Calculated properties

[HSE06+D3(BJ)] interstitial oxygen near the interface between amorphous Al2O3 and monolayer MoS2, 0.4 Å into the monolayer MoS2 from interface 1, bonded to 1 S at charge 0, bonded to 2 Al + 1 H at charge -2 (remark: one site in one model; includes a wider rearrangement of the stack; the defect moves or rebonds away from this site; not converged with the cell's size; its depth differs with its charge; this method missed its lab check): effective correlation energy U (negative for negative-U behavior), charge state -1 = -1.94 eV
[PBEsol ΔSCF on r2SCAN+rVV10 geometries] amorphous SiO2 with 4.1 OH per nm², Ta atom (in C6H18N3Ta; bonded to 3 N, and to 2 O of the surface) of the adsorbed product of the step O-H* + O-Ta(NMe2)4* → (O)2Ta(NMe2)3* + HNMe2 (earlier: Ta(NMe2)5 binds at O-H and loses NMe2 as HNMe2), coverage 0.69 per nm² (remark: its lab check passed, but had no case like this; one small patch, and a learned potential made the glass; the surface is metastable, as it has a lower form; its calibration, in a metal, may not carry over; the product may have lower forms; less sure for a transition metal in a compound): BE(Ta 4f7/2) relative to E_vac of the surface prior to adsorption (single-line experimental calibration) = 30.03 eV
[r2SCAN on HSE06 geometries] θ-Al2O3 (space group C2/m), Mg on Al's site next to Si on Al's site, charge +1, spin 1/2, on the Al site with 4 O at a mean 1.77 Å and the Al site with 6 O at a mean 1.93 Å, about C1 symmetry, nucleus: Al with 6 O at 1.87 to 1.96 Å, 1.96 Å from the atom with the most spin (remark: HSE06, which gave the structure, may spread the hole too far; the isotropic part lacks core polarization): a_iso(²⁷Al) = -13.3 MHz, ²⁷Al dipolar hyperfine coupling b (A∥ = a_iso + 2b) = 0.64 MHz
[r2SCAN molecular dynamics] bare NiAl(110), recoil ejection of Ni from the surface, kick along the outward normal to the Ni atom, which has 4 Ni-Ni and 6 Ni-Al bonds to the surface and lies 0.17 Å below the highest atom, 0.92 nm² cell at 0 K, one trajectory after a recoil of 6.227 eV: magnetization integrated over the atomic spheres of the Ni at 13.19 fs = 0.00 Bohr magnetons, magnetization integrated over the atomic spheres of the Ni at 24.08 fs = 0.00 Bohr magnetons, magnetization integrated over the atomic spheres of the Ni at 38.38 fs = 0.90 Bohr magnetons, magnetization integrated over the atomic spheres of the Ni at 51.74 fs = 0.99 Bohr magnetons, magnetization integrated over the atomic spheres of the Ni at 71.09 fs = 1.07 Bohr magnetons, magnetization integrated over the atomic spheres of the Ni at 94.34 fs = 1.40 Bohr magnetons
[binary-encounter-Bethe (BEB) theory on G0W0 levels//ωB97X-D3(BJ)] gaseous Ru(C2H4)(CO)4, name: tetracarbonyl(ethylene)ruthenium (remark: not checked against measurements): total electron-impact ionization cross section at 10 eV = 0.492 Å², total electron-impact ionization cross section at 12 eV = 1.57 Å², total electron-impact ionization cross section at 15 eV = 3.34 Å², total electron-impact ionization cross section at 20 eV = 7.72 Å², total electron-impact ionization cross section at 30 eV = 15.1 Å², total electron-impact ionization cross section at 50 eV = 21.5 Å²
[HSE06 + one-dimensional multiphonon theory] hafnium zirconate (HfZrO4) (space group Pc), pair made of a C atom occupying an O lattice site and an interstitial H atom, O site, 1 Hf + 2 Zr neighbours at a mean 2.11 Å, net moment 0 μB at charge +3 and 1 μB at charge +2, metastable form at charge +2 (remark: it has rearranged away from the named sites; one charge is never the lowest (negative U); the carrier changes its orbital on the way; the host also self-traps holes; depends on where the coupling is taken; such values missed their lab check badly, and real capture can be far faster): hole capture cross section by direct multiphonon emission at 300 K for the defect in charge state +2 = 1.8e-19 cm², hole capture cross section by direct multiphonon emission at 150 K for the defect in charge state +2 = 1.1e-20 cm², hole capture cross section by direct multiphonon emission at 450 K for the defect in charge state +2 = 7.7e-19 cm², direct multiphonon hole capture coefficient at 300 K for the defect in charge state +2 = 1.3e-12 cm³/s, apparent activation energy Eσ for hole capture at charge +2, from the cross-section near 300 K = 0.10 eV
[G0W0@ωB97X-D3(BJ)//ωB97X-D3(BJ)] gaseous SiF2(OSiH3), name: difluoro(siloxo)silicon (remark: not checked against measurements): ionization energy of occupied level 13, counted from the highest, degenerate levels grouped = 18.9 eV, ionization energy of occupied level 14, counted from the highest, degenerate levels grouped = 20.5 eV, ionization energy of occupied level 15, counted from the highest, degenerate levels grouped = 31.7 eV, ionization energy of occupied level 16, counted from the highest, degenerate levels grouped = 37.6 eV
[r2SCAN meta-GGA] hexagonal lanthanum sesquioxide (space group P-3m1), pair made of a Sr atom occupying a La lattice site and a Zr atom occupying a La lattice site, charge 0, atom: Zr with 5 O at 2.04 to 2.20 Å, part of the defect: ground-state partial charge on zirconium from Bader analysis = 2.53 e
[ωB97M-V/SMD//B3LYP-D4] Si(NH2)2(OH)-N(SiH3)2 + HO2⁻ (O-O intact) in aqueous solution, Si-N bond cleavage (silicon nitride cluster model), extra explicit waters: 3, etchant: 1 M, mechanism: associative (remark: this method missed its lab check): relative electronic energy of the product complex (separated reactants set to zero) = -98.7 kJ/mol
[r2SCAN on HSE06 geometries] zinc-blende gallium monoarsenide, Ta atom occupying a Ga lattice site, charge +1, spin 1/2, about D2d symmetry, nucleus: Ga with 4 As at 2.45 to 2.50 Å, 4.04 Å from the atom with the most spin, mean of 4 alike (remark: the isotropic part lacks core polarization; in a test radical the isotropic part was over 25% off the all-electron value): isotropic hyperfine parameter a(⁶⁹Ga) = 5.28 MHz, axial hyperfine coupling constant b of ⁶⁹Ga (with A∥ = a + 2b) = -0.77 MHz
[LAK with a full core hole on r2SCAN geometries] amorphous In-Zn-O with In:Zn = 2:1, O atom (neighbours In at 2.10 Å (which has 3 O), In at 2.10 Å (5 O), In at 2.24 Å (6 O); 2.3 Å from the defect) at an O vacancy (charge 0; the missing O was bonded to 4 In; nearest metals In at 1.4 Å, In at 2.0 Å, In at 2.4 Å, In at 2.8 Å and Zn at 3.7 Å), 1 eV line broadening, absolute energy scale set by the measured peak of ZnO (remark: not checked against measurements; a learned potential made the glass): σ_peak (O K-edge absorption, 1st of 5 peaks) = 0.74 Mb, maximum cross-section σ_max of O K-edge absorption peak 2 of 5 = 0.81 Mb, σ_peak (O K-edge XAS, peak 3 of 5) = 0.66 Mb, O K-edge XAS peak cross-section (peak 4 of 5) = 0.44 Mb, O K-edge XAS peak cross-section (peak 5 of 5) = 0.46 Mb
[r2SCAN meta-GGA] amorphous In-Ga-Zn oxide (In:Ga:Zn = 2:1:2), O atom (bonded to 1 In, 1 Ga and 2 Zn at 1.98 to 2.19 Å), defect-free, quenched sample 5 (remark: such values missed their lab check; a learned potential made the glass): C_Q (e²qQ/h) of ¹⁷O = 2.39 MHz, EFG tensor asymmetry = 0.79
[HSE06 hybrid DFT] monoclinic HfO2 (space group P21/c), F on O's site next to Sc on Hf's site, charge -1, spin 1/2, on the O site with 3 Hf at a mean 2.08 Å, about C1 symmetry, nucleus: O with 4 Hf at 2.12 to 2.28 Å, 2.13 Å from the atom with the most spin: ¹⁷O HFC principal value Aii (lowest in magnitude) = 2.19 MHz, intermediate-magnitude principal value of the ¹⁷O hyperfine tensor = 3.45 MHz, largest-magnitude principal value of the ¹⁷O hyperfine tensor = -18.4 MHz, core-polarization contribution to the ¹⁷O isotropic hyperfine coupling constant = 4.15 MHz
[HSE06 hybrid DFT] PbZrO3 (space group Pbam), Bi on Zr's site (remark: spin-orbit coupling matters here, and is left out; the host's gap is unsure; this method missed its lab check): (+1/−1) transition level above the valence band = 1.44 eV, (+1/−1) transition level below the conduction band = 2.48 eV, (−1/−3) transition level above the valence band = 3.45 eV, (−1/−3) transition level below the conduction band = 0.48 eV
[TASK] V_O–N complex near the m-HfO2(001)/a-SiO2 interface, a-SiO2 side of interface 1, d = 0.6 Å (remark: one site in one model; a metastable level in HSE06; the defect moves or rebonds away from this site; includes a wider rearrangement of the stack; the same calculation in HSE06 missed its lab check): CTL (+1/0) relative to the m-HfO2 VBM = 2.36 eV
[harmonic transition-state theory on r2SCAN+rVV10//rev-vdW-DF2] reaction Mo(CH2CHCH2)Cp(CO)2* → Mo(cyclo[CCHCHCHCH])(CH2CHCH2)(CO)2* + H* on Mo(321) (remark: the same calculation in rev-vdW-DF2 missed its lab check on barriers; an adsorbate's ring lies on the surface, and has nearly left its metal): log10(k1/s⁻¹), forward step, T = 200 °C = 4.6, log10(k1/s⁻¹), forward step, T = 300 °C = 6.1, log10(k1/s⁻¹), forward step, T = 400 °C = 7.1, log₁₀(k_−1/s⁻¹), reverse step, per site with θ = 1 for each reacting adsorbate, T = 300 °C = -5.6